First-principles data

Task: estimate the DFT (r2SCAN) result for HfSe2 [P21/c] (+2% biaxial strain in the (100) plane).
Answer: wavenumber of the lowest-lying optical phonon at the Brillouin zone centre (negative if imaginary) 47.96 cm^-1

Q: What does rSCAN give for CsCl-type PdAl (at 20 gigapascals) (remark: without LO-TO splitting)?
A: The highest optical phonon frequency at Γ is 290 cm^-1.